bilayer HfSe2 stacked AbC AcB with one layer rotated in plane by 180°, under -4% biaxial strain, stacking listed bottom to top, anions in uppercase by rev-vdW-DF2 (remark: not checked against measurements; rough, as the gap is nearly or fully closed) => ΔV (top vacuum − bottom vacuum) 15.5 mV, ω_shear (rigid layers) 11.3 cm-1, layer-breathing mode (LBM) frequency for rigid layers 27.8 cm-1, interlayer electrostatic potential difference (top minus bottom, averaged over each layer's atoms) -2.3 mV
initially bare InP(110), after adsorbing 12.2 F per nm², removal of one surface atom as In(g), 1.47 nm² cell by rev-vdW-DF2//r2SCAN+rVV10 (remark: not checked against measurements; a rebuilt layer, which a real surface needn't reach; an upper bound) => energy of removal at the most favourable site found, using surface ligands where any are needed 4.30 eV
amorphous In-Ga-Zn oxide (In:Ga:Zn = 1:3:2), O atom (bonded to 3 Ga; 3.81 Å from the defect) at an O vacancy (charge +2; the missing O was bonded to 1 Ga and 2 Zn; nearest metals Zn at 2.4 Å, Zn at 2.6 Å, Ga at 2.8 Å, Ga at 3.4 Å and Ga at 3.4 Å) by r²SCAN (remark: not checked against measurements; a learned potential made the glass; without the cell's charged background, about 0.2 eV higher per unit of positive charge; with the core hole its sign may differ) => ΔE_B(O 1s, initial state) with respect to the pristine-film O average 0.29 eV, O 1s BE shift (initial state only, same atom, defective minus pristine) 0.06 eV
single Cu adatom on In-substituted W(110) (In in 1/4 of the top layer) by transition-state theory on r2SCAN+rVV10 (remark: not checked against measurements; the added element's arrangement is assumed) => single-path hopping rate in the most favourable direction at 25 °C 0.069 s⁻¹, single-path hopping rate in the most favourable direction at 100 °C 39 s⁻¹, single-path hopping rate in the most favourable direction at 250 °C 54000 s⁻¹, single-path hopping rate in the most favourable direction at 400 °C 3e+06 s⁻¹
solid Co(C8H17N4)2 (C8H17N4 has SMILES CN(C)N=CC=N[N-]C(C)(C)C), molecular solid, P-1, 2 f.u. per primitive cell by rev-vdW-DF2 => density ρ 1.316 g/cm^3
the gas-phase reaction Ta(OMe)5 + H2 → TaH(OMe)4 + MeOH by ωB97M(2)//PBE0-D3(BJ) (remark: not checked against measurements; the saddle lies below the separated products) => ΔH^‡ at 298 K for one step, referenced to isolated reactants 109.4 kJ/mol
an isolated pair of neutral Ti and In atoms, lowest electronic state found, spin-unrestricted by scalar-relativistic r2SCAN => expectation value of S² at a separation of 1.2 Å 8.76, expectation value of S² at a separation of 1.3 Å 8.76, expectation value of S² at a separation of 1.4 Å 8.76, expectation value of S² at a separation of 1.5 Å 8.76, expectation value of S² at a separation of 1.6 Å 3.91, expectation value of S² at a separation of 1.8 Å 3.97
otherwise H-saturated Si(111) surface, band of the bend of SiH bonded to two Cl and Si (2 modes per cell) at the reacting site after the step SiH2Cl2(g) → SiHCl2* + H* (at two neighbouring top atoms (bare Si and bare Si)), computational cell 1.2 nm² in area by rev-vdW-DF2 (remark: not checked against measurements; the product may have lower forms) => IR intensity per cell with the field normal to the surface 56 km/mol
amorphous oxide with a metal composition of In:Ga:Zn = 1:1:4, Zn atom (bonded to 5 O; 3.70 Å from the defect) at interstitial H (charge -1; as H on metal; nearest metals Zn at 1.7 Å, In at 1.9 Å, Zn at 2.5 Å, In at 2.9 Å and Zn at 3.2 Å) by HSE06 on r2SCAN geometries (remark: such values missed their lab check; a learned potential made the glass; usually not the lowest form at this charge) => nuclear quadrupole coupling constant C_Q of ⁶⁷Zn -23.2 MHz
2H-WS2 (P63/mmc), interstitial H next to interstitial H, 2H polytype, at the measured lattice, charge 0, C2h symmetry, local vibrational mode: the 3rd highest of 5, mainly a rattling of the whole H2 molecule by HSE => mode frequency (harmonic) 664 cm-1
clean (111) facet of Cu, reaction CoCp2 → C10H9Co* + H* (by C-H scission; CoCp2 = bis(cyclopentadienyl)cobalt) at a full inhibitor layer of butanethiol (bound by BuSH → C4H9S* + ½ H2; 6.1 per nm²), less one molecule per cell,, 1.48 nm² of surface per supercell by r2SCAN+rVV10 (remark: not checked against measurements) => ΔE‡ relative to the separated reactants 1.57 eV, transition-state energy relative to the adsorbed state 2.19 eV, change in transition-state energy due to the inhibitor (inhibited − uninhibited, most favorable site on each) 1.70 eV, reaction energy to the adsorbed products, relative to the separated reactants 0.91 eV
tetragonal MoSi2 (moly disilicide) (I4/mmm), W dissolved, Δμ_i ≤ 0 and vacancy E_f ≥ 0 as the only bounds on the rich limits, no limits from other compounds by RPBE on r2SCAN geometries (remark: not checked against measurements; may not be converged with the cell's size; this route is in doubt) => Q_int (equilibrium, Mo-rich, from the most stable site) 8.39 eV, Q_int (equilibrium, Si-rich, from the most stable site) 9.77 eV
clean (0001) facet of Ru, inhibitor layer of acetylacetone (enol) (bound by Hacac → C5H7O2* + ½ H2), 1.57 nm² of surface per supercell by RPBE//r2SCAN+rVV10 (remark: r2SCAN+rVV10 missed its lab check on layers' densities and losses) => mean reaction energy of the molecules added between 0 and 0.6 per nm² 0.12 eV, mean reaction energy of the molecules added between 0.6 and 1.3 per nm² 0.21 eV, mean reaction energy of the molecules added between 1.3 and 1.9 per nm² 0.49 eV, mean reaction energy of the molecules added between 1.9 and 2.5 per nm² 1.06 eV, mean reaction energy of the molecules added between 2.5 and 3.2 per nm² 1.82 eV
the gas-phase dissociative ionization e⁻ + S(OH)(OiPr) → S(OiPr)⁺ + OH + 2 e⁻ by ωB97M-V//ωB97X-D3(BJ) (remark: not checked against measurements) => thermodynamic energy threshold E_thr at 0 K 11.55 eV
monoclinic zirconium oxide (P21/c), Na_i center, under the most favourable growth conditions for the dopant, Δμ_Na = -0.1 eV relative to the elemental phase by r2SCAN with HSE06 band edges (remark: a lower state may be missing; not checked against measurements) => formation energy at the VBM for charge state +1 -1.83 eV, energy of defect formation with the Fermi level at the gap centre 0.77 eV
amorphous Al2O3/amorphous InGaZnO4 heterostructure, O atom (bonded to 1 H at 0.97 Å, 1 Ga at 1.86 Å and 1 Al at 2.06 Å; bonded to the added H; 0.7 Å into the amorphous InGaZnO4 from the interface) at an O vacancy with added 2 H (charge +4; 1.8 Å into the amorphous InGaZnO4 from the interface) in a stack by HSE (remark: one small model of the interface; includes a wider rearrangement of the stack; atoms move off their sites; the passivant doesn't stay bonded at the defect; the defect has rebonded away from its first site) => ground-state IAO charge of O -0.71 e
otherwise clean Si0.25Ge0.75(001)-(2×1), reaction Cl* + H* → HCl(g) (recombinative desorption) at neighbouring atoms of two dimers in one row (Si-Cl and Si-H), slab model with a 2.51 nm² lateral cell by HSE06-D3(BJ)//r2SCAN+rVV10 (remark: r2SCAN+rVV10 missed its lab check on barriers; one random arrangement of the alloy; the saddle may be that of another motion) => barrier height 2.27 eV, ΔE‡_rev (adsorbed products) 0.04 eV, maximum uphill energy along the full pathway through desorption, from any state to any later one 2.59 eV
N(CH3)2(ads) on δ-Ni2Si(100), Ni termination, axes chosen so that b < a < c, slab area 1.05 × 10⁻¹⁴ cm² per cell by r2SCAN+rVV10//rev-vdW-DF2 (remark: not checked against measurements; a forced packing, past saturation; may be too high, as it was run without spin) => mean formation energy per adsorbate at 6.7 per nm², referenced to CH4(g), NH3(g) and H2(g) 2.22 eV
elementary step CH2CHCHCHCCH* + * → CHCHCHCHCCH* + H* on θ-CuAl2(001) with Al termination by RPBE//rev-vdW-DF2 => E_a from the adsorbed reactant 1.37 eV, transition-state energy relative to the gas-phase reactant -0.52 eV
amorphous InGaZnO4 of low density (5.53 g/cm³), O atom (bonded to 2 Ga and 1 Zn; 2.88 Å from the defect) at an O vacancy holding one H (charge +1; as H on metal; the missing O was bonded to 1 In, 1 Ga and 1 Zn; nearest metals Ga at 1.7 Å, Zn at 2.0 Å, In at 2.3 Å, Ga at 2.8 Å and Ga at 3.3 Å) by LAK on r2SCAN geometries (remark: such values missed their lab check; a learned potential made the glass; includes a lasting rearrangement of the glass) => ¹⁷O quadrupolar coupling constant C_Q 5.59 MHz
the reaction SiH3F* → SiH2F* + H* on Si-terminated TaSi2(10-12) by optB88-vdW//rev-vdW-DF2 (remark: the same calculation in rev-vdW-DF2 missed its lab check) => E_a from the adsorbed reactant 0.09 eV, transition-state energy relative to the gas-phase reactant -0.74 eV
the gas-phase dissociative ionization e⁻ + MeCpH → C6H7⁺ (SMILES [CH2]C1=CC=CC1) + H + 2 e⁻, parent molecule: 1-methylcyclopentadiene by r2SCAN-D4//ωB97X-D3(BJ) => thermodynamic energy threshold E_thr at 0 K 10.22 eV
Si on Hf's site in a stack of monoclinic HfO2(010) between Pt(111) electrodes, 3.2 Å from the electrode's outer plane at interface 1, in the monoclinic HfO2, at a site bonded to 7 O, 9.4×10¹³ per cm² by HSE (remark: one site in one model; the defect moves or rebonds away from this site; run without spin; only its sign was checked against measurements) => electron injection barrier shift (positive = EWF increase) -0.13 eV
beta-gallia (C2/m), v_Ga–N_O center, charge +3, spin 1/2, on the Ga site with 4 O at a mean 1.84 Å and the O site with 3 Ga at a mean 1.91 Å, about Cs symmetry, nucleus: O with 3 Ga at 1.86 to 1.92 Å, 3.89 Å from the atom with the most spin by HSE => ¹⁷O isotropic hyperfine coupling constant -7.84 MHz, anisotropic ¹⁷O hyperfine coupling constant b (A∥ = a + 2b) -1.47 MHz, C_Q(¹⁷O) 6.08 MHz, asymmetry parameter η 0.25, N↑ − N↓ in the atom's Voronoi cell 0.008 electrons, l = 0 projected spin population in the atom's PAW sphere 0.001 electrons